Calculated properties

When RbCuPuCl5 (C2/c) is calculated with r2SCAN+rVV10, the electron band mass is 15.00 mₑ. When C12H14N4O2 (P21/c) is calculated with r2SCAN+rVV10, the electron band mass is 3.80 mₑ. When TcPoF6 (C2/m) is calculated with r2SCAN+rVV10, the electron band mass is 7.70 mₑ. When RbKSnSe2S (P-1) is calculated with r2SCAN+rVV10, the electron band mass is 0.45 mₑ. When LiCdPuO5 (C2/c) is calculated with DFT-r2SCAN, the electron band mass is 5.20 mₑ. When AgCdScCl6 (P-31c) is calculated with r2SCAN+rVV10, the electron band mass is 4.00 mₑ. We ran DFT-r2SCAN on K3IF8 (I4/mmm) and found that its electron band mass is 4.10 mₑ. We ran DFT-r2SCAN on PrSc3S6 (P2_1/m) and found that its electron band mass is 0.79 mₑ. We ran DFT-r2SCAN on scheelite-type strontium molybdate(VI) (I4_1/a) and found that its electron band mass is 2.80 mₑ. We ran r2SCAN+U on Mg(VO)2(PO4)2 (C2/m) and found that its electron band mass is 9.40 mₑ. When NiMnTeO6 (P4_2nm) is calculated with r2SCAN+U, the electron band mass is 0.67 mₑ. We ran DFT-r2SCAN on Bi3GaSb2O11 (Pc) and found that its electron band mass is 2.90 mₑ. When RbVI3 (P63cm) is calculated with r2SCAN+U+rVV10, the electron band mass is 17.00 mₑ. When TlCuAsCl6 (C2) is calculated with r2SCAN+rVV10, the electron band mass is 11.00 mₑ. We ran r2SCAN+U+rVV10 on ordered VBr2.5Cl0.5 (P1) and found that its electron band mass is 12.00 mₑ. When SrZrSi2O7 (C2) is calculated with DFT-r2SCAN, the electron band mass is 3.90 mₑ. We ran DFT-r2SCAN on SmNiSb (F-43m) and found that its electron band mass is 0.68 mₑ. We ran DFT-r2SCAN on Cd2SnGeP4 (I-4) and found that its electron band mass is 0.10 mₑ. When KCeTe2 (R-3m) is calculated with r2SCAN+rVV10, the electron band mass is 17.00 mₑ. When CdRhTeO6 (P-31c) is calculated with DFT-r2SCAN, the electron band mass is 6.10 mₑ. We ran r2SCAN+U+rVV10 on Na3VBr6 (C2) and found that its electron band mass is 7.90 mₑ. When Mg2CrSbO6 (P21/m) is calculated with r2SCAN+U, the electron band mass is 0.73 mₑ. We ran r2SCAN+rVV10 on Tl2Pb2Se3 (C2/m) and found that its electron band mass is 0.18 mₑ. When C11H10AgN3O3 (P2/c) is calculated with r2SCAN+rVV10, the electron band mass is 3.20 mₑ.